DFT results

With r²SCAN, we obtain for SnAg₃Ba₂ (space group Fmmm) a real dielectric function ε_1(633 nm) of -8.3 and an Im(ε) at 633 nm of 14.
Calculations on GeI2 (space group R-3m) with r²SCAN+rVV10 yield a shortest Ge–I bond length of 3.00 angstrom.